Simulation summary

Task: estimate the r2SCAN result for the InLa2Pd6(10-11) surface (space group P-3m1) (7.7 Å thick layer).
Answer: density of states within about 0.2 eV of the Fermi energy 0.367 states/eV per atom

Task: estimate the LDA result for a 2D sheet of Ag2Br6Ru (space group R-3) (2-layer slab).
Answer: calculated Eg 0.00 eV

Q: What does PBEsol+DMFT give for NiO8Re2 (space group P-3m1)?
A: The calculated Eg is 3.44 eV.

Q: What does HSE06 give for the neutral point defect V(Pd) (site 2 of 4) in Ca2Pd9Zr (space group P4/mmm) (24-site supercell, all Δμ = 0 relative to the elemental phases) (remark: doubtful: it includes the strain energy of another functional's geometry)?
A: The defect formation enthalpy ΔHf is 1.02 eV.

Q: What does PET-OMAD-S (machine-learned potential) give for Ga4In8P7Sb5 (space group C2)?
A: The polycrystalline longitudinal sound velocity is 4.158 km/s, the polycrystalline transverse sound velocity is 2.226 km/s and the θD from the mean sound velocity is 246.9 K.

Q: What does HSE06 give for a neutral Y vacancy in YTiIr2Al (space group I-4m2) (25-atom cell, from the pure elements) (remark: doubtful: it includes the strain energy of another functional's geometry)?
A: The defect formation enthalpy ΔHf is 4.37 eV.

Q: What does LDA give for the neutral point defect O(i) in LaO4Sc2 (space group Fd-3m) (56 atoms per supercell)?
A: The density of states within about 0.4 eV of the Fermi energy is 0.233 states/eV per atom.

Task: estimate the PET-OMat-S (machine-learned potential) result for a neutral Co-on-Ru antisite (site 3 of 3) in Y2Ru3CoSi4 (space group P-4m2) (30-atom cell, from the pure elements).
Answer: defect formation enthalpy ΔHf 0.08 eV

Task: estimate the r2SCAN+rVV10 result for the point defect Sn(Al) (next to 7 Ag and 5 Al) in Ag5Al7 (space group P2/m) (1 out of 14).
Answer: substitutional energy 0.53 eV

Q: What does HSE03 give for the point defect Co(Ni) in Ni4RhSc (space group F-43m) (1 out of 16) (remark: doubtful: the cells may be in different spin or electronic states, so their differences needn't come from the stated change)?
A: The density of states within about 0.4 eV of the Fermi energy is 0.448 states/eV per atom, the degree of spin polarisation around EF is -44.08 %, the total magnetic moment per cell is 13.69 Bohr magnetons and the highest spin moment of any atom is 2.239 Bohr magnetons.

Task: estimate the PBEsol result for a neutral Zr-on-Te antisite in a sheet of ZrTeS4 (36-atom cell, from the pure elements).
Answer: defect formation enthalpy ΔHf -4.83 eV

Q: What does r2SCAN+D3(BJ) give for the (110) surface of RuRhAlSi (space group F-43m) (8.3 Å film)?
A: The density of states within about 0.2 eV of the Fermi energy is 0.385 states/eV per atom.